{"formula": "Ti4CN2", "sg": "Cmcm", "xc": "r2SCAN, with independent particles", "thin-film extinction coefficient (k) at λ = 193 nm": 2.11, "film n at 193 nm": 1.97, "absorber thickness for OD = 3 at λ = 193 nm [nm]": 50}
{"formula": "Ga2Sc5O2", "sg": "Imma", "xc": "phonons alone in r2SCAN, at 300 K", "conduction-electron mean free path at 300 K calculated with r2SCAN plus any correction for spin-orbit interaction [nm]": 2.8, "resistivity due to electron-phonon scattering at 300 K [μΩ-cm]": 125.65}
{"formula": "pseudowollastonite-type strontium germanate", "sg": "C2/c", "xc": "HSE06, with r2SCAN's spin-orbit correction", "calculated photodiode Eg [eV]": 5.29}
{"formula": "In2Si2O7", "sg": "P21/c", "xc": "DD-r2SCANH with spin-orbit coupling", "calculated Eg [eV]": 6.32}
{"formula": "MgPd2Pt5", "sg": "I4/mmm", "xc": "r2SCAN+rVV10", "net magnetization [μB/atom]": 0.00}
{"formula": "PdBaGe2", "sg": "Cmcm", "xc": "r2SCAN, for the best-conducting or the mean polarisation", "remark": "above a zero of ε1 at 2.33 eV that is too damped to count", "energy of the lowest-lying plasmon mode for the most conducting or the mean polarization [eV]": 11.95}
{"formula": "YGd3O6", "sg": "R-3", "xc": "Boltzmann equation in r2SCAN", "coherence fraction κC/(κP + κC) at 300 K from r2SCAN BTE calculations [%]": 3.70, "mean phonon Γ/ω at 300 K (r2SCAN BTE) [%]": 1.70}
{"formula": "Ca2AlPN4", "sg": "Pmmn", "case": "(012) surface", "xc": "r2SCAN", "E_surf [J/m2]": 1.21}
{"formula": "Ni2Fe3", "sg": "R-3m", "case": "(12-35) slab", "xc": "r2SCAN", "E_surf [J/m2]": 2.35}
{"formula": "VRb2F4", "sg": "I4/mmm", "xc": "r2SCAN", "largest local moment [μB]": 2.25, "magnetization [T]": 0.00, "ferromagnetic stabilization energy relative to the lowest competing magnetic order [meV per magnetic atom]": -29.5}
{"formula": "BiAlB2O6", "sg": "C2", "xc": "HSEsol", "calculated Eg [eV]": 5.61}
{"formula": "DyIrGe", "sg": "Pnma", "xc": "r2SCAN", "remark": "4f moments left out", "net magnetization [μB/atom]": 0.00}